Simulation summary

Task: estimate the HSE06 result for rhombohedral CH$_{3}$O$_{3}$PPb [R-3, no. 148].
Answer: calculated least direct gap 5.61 eV, calculated band gap with spin-orbit coupling 5.19 eV and calculated least direct gap with spin-orbit coupling 5.33 eV